When CoPd [Pmma] (at 20 GPa) is calculated with DFT-HSE06, the longitudinal acoustic velocity (polycrystalline average) is 5.267 km s⁻¹, the polycrystalline transverse sound velocity is 2.174 km s⁻¹ and the Debye temperature from elastic constants is 314.4 K.

We ran DFT-r2SCAN on SnNi5 [C2/m] (magnetic ordering: ferromagnetic) and found that its V/N is 11.9 A^3/atom.